First-principles data

compound & space group & theory & vibrational Helmholtz energy A_vib at 50 K [meV atom⁻¹] & vibrational Helmholtz energy A_vib at 100 K [meV atom⁻¹] & vibrational Helmholtz energy A_vib at 200 K [meV atom⁻¹] & vibrational Helmholtz energy A_vib at 298 K [meV atom⁻¹] & vibrational Helmholtz energy A_vib at 600 K [meV atom⁻¹] & vibrational Helmholtz energy A_vib at 1000 K [meV atom⁻¹] \\
\hline
Rb2LiCrI6 & C2/m & r2SCAN+U+rVV10 & 15 & 5 & -31 & -78 & -266 & -576 \\
Sr2NiSbO6 & #87 & r2SCAN+U & 58 & 56 & 46 & 27 & -67 & -250 \\
SrGaGe & #194 & r2SCAN & 24 & 18 & -6 & -41 & -193 & -454 \\
In(IO3)3 & P63 & r2SCAN & 63 & 60 & 46 & 24 & -79 & -271 \\
HfSeS & #156 & r2SCAN+rVV10 & 32 & 28 & 9 & -21 & -156 & -393 \\
chalcopyrite-type zinc silicon diphosphide & - & r2SCAN & 53 & 52 & 41 & 21 & -77 & -265 \\
BaSiN2 & #64 & r2SCAN & 79 & 77 & 66 & 49 & -36 & -202 \\
ZnMnCr2F8 & #12 & r2SCAN+U & 47 & 45 & 32 & 10 & -97 & -298 \\
bismuth scandium oxide & #15 & r2SCAN & 57 & 54 & 42 & 23 & -76 & -264 \\
manganese(II) carbodiimide & #166 & r2SCAN & 100 & 99 & 90 & 75 & -4 & -159 \\
Np2Se5 & P42/nmc & r2SCAN & 20 & 14 & -12 & -50 & -212 & -485 \\
Ba3MnRu2O9 & P-3m1 & r2SCAN+U & 55 & 53 & 41 & 21 & -79 & -268 \\
CuScOS & #129 & r2SCAN & 47 & 44 & 30 & 6 & -107 & -314 \\
Ba3Sc2O6 & #139 & r2SCAN & 49 & 47 & 33 & 11 & -97 & -298 \\
Cs4RuO4 & C2/m & r2SCAN+rVV10 & 37 & 30 & 7 & -27 & -171 & -420 \\
Fe2O(PO4) & C2/c & r2SCAN+U & 81 & 80 & 72 & 58 & -21 & -177 \\
Zr2Pd2InSb & #122 & r2SCAN & 27 & 24 & 4 & -27 & -166 & -410 \\
SrGa4O7 & #15 & r2SCAN & 68 & 66 & 55 & 38 & -52 & -227 \\
Gd2GeO5 & #14 & r2SCAN & 63 & 61 & 50 & 31 & -63 & -244 \\
AuAsSe & #8 & r2SCAN+rVV10 & 25 & 19 & -6 & -42 & -195 & -458 \\
SrCrVO5 & #15 & r2SCAN+U & 70 & 69 & 60 & 43 & -42 & -209 \\
Zn3CoO4 & Pmn21 & r2SCAN+U & 59 & 57 & 46 & 27 & -68 & -250 \\
CsLuSe2 & #166 & r2SCAN+rVV10 & 19 & 12 & -16 & -57 & -224 & -506 \\
Cs2RbV3F12 & #2 & r2SCAN+U & 46 & 42 & 26 & 0.0 & -119 & -335 \\